First-principles data

When the aqueous cleavage of the Si-O bond of Si(OH)3-OC2H5 (a cluster model of deposited SiO2) by HF2⁻ (3 further explicit waters, etchant at 1 mol/L, associative path) is calculated with PBE0-D3(BJ)/SMD//B3LYP-D4 (remark: this method missed its lab check; in ωB97M-V/SMD it lies below a neighboring minimum, so is no barrier from that side), the Gibbs energy of the third transition state relative to the separated reactants (Si-O breaks, 25 °C) is 27.0 kJ/mol.
We ran rev-vdW-DF2 on the decomposition of adsorbed CH2NH2 to adsorbed CHNH2 and adsorbed H on the nitrogen-terminated (10-11) face of ε-TaN (remark: this method missed its lab check) and found that its activation barrier from the adsorbed reactant is 0.79 eV.
We ran LAK on r2SCAN geometries on an O atom (bonded to 2 Ga and 2 Zn; 2.87 Å from the defect) at interstitial H (charge -1; as H on metal; nearest metals Ga at 1.7 Å, Zn at 1.8 Å, Zn at 2.1 Å, Zn at 3.3 Å and Ga at 3.7 Å) in a-InGaZnO4 (low density, 5.53 g/cc) (remark: such values missed their lab check; a learned potential made the glass; usually not the lowest form at this charge; includes a lasting rearrangement of the glass) and found that its quadrupole coupling C_Q of ¹⁷O is -3.04 MHz.
We ran r2SCAN+SOC on tetragonal KRh2As2 (space group No. 139) (r2SCAN structure) and found that its product ρλ of resistivity and mean free path (constant mean free path, along a) is 17.6 ×10⁻¹⁶ Ω m², its product ρλ of resistivity and mean free path (constant mean free path, along c) is 162 ×10⁻¹⁶ Ω m² and its product ρλ of resistivity and mean free path (constant mean free path, from the conductivity's mean over directions) is 25.1 ×10⁻¹⁶ Ω m².
When the reaction Rh(C2H4)(PF3)2* → Rh(PF3)2* + C2H4* on Al/Rh-terminated RhAl(110) is calculated with harmonic transition-state theory on r2SCAN+rVV10//rev-vdW-DF2 (remark: the same calculation in rev-vdW-DF2 missed its lab check on barriers; no saddle was found on the path), the log10 of the forward rate constant in s⁻¹ (200 °C) is 11.9, the log10 of the forward rate constant in s⁻¹ (300 °C) is 12.5, the log10 of the forward rate constant in s⁻¹ (400 °C) is 13.0 and the log10 of the backward rate constant in s⁻¹ (300 °C, per site at unit coverages) is 6.9.
When the reaction Mo((CH3)3CN)2(N(CH3)2)2* → Mo((CH3)3CN)(N(CH3)2)2* + (CH3)3CN* on Mo(110) is calculated with harmonic transition-state theory on rev-vdW-DF2 (remark: this method missed its lab check on barriers), the log10 of the forward rate constant in s⁻¹ (200 °C) is 8.7, the log10 of the forward rate constant in s⁻¹ (300 °C) is 9.6, the log10 of the forward rate constant in s⁻¹ (400 °C) is 10.3, the log10 of the backward rate constant in s⁻¹ (300 °C, per site at unit coverages) is -6.8 and the log10 of the reaction probability per collision from the gas (300 °C) is 0.0.
When polar orthorhombic (Pca21) HfO2 with Al on 6.25% of the cation sites and compensating vacancies on 1.56% of the O sites (clamped to the polar phase's (001) plane at -3% biaxial strain, in its own lowest orientation, one quasi-random Hf30Al2O63 cell) is calculated with r2SCAN+rVV10 (remark: not checked against measurements), the energy relative to the polar Pca21 film is -57.6 meV per formula unit.
We ran r2SCAN on an In atom (bonded to 6 O; 3.95 Å from the defect) at interstitial H (charge -1; as H on metal; nearest metals In at 1.9 Å, Zn at 2.0 Å, In at 2.0 Å, Ga at 3.2 Å and In at 3.5 Å) in amorphous multicomponent oxide with In, Ga and Zn cations in a mole ratio of 4:1:1 (remark: not checked against measurements; a learned potential made the glass; usually not the lowest form at this charge; without the cell's charged background, about 0.2 eV higher per unit of positive charge; with the core hole its sign may differ) and found that its initial-state In 1s binding-energy shift (relative to its element's mean in the defect-free film) is -0.11 eV and its initial-state In 1s binding-energy shift (relative to the same atom without the defect) is 0.07 eV.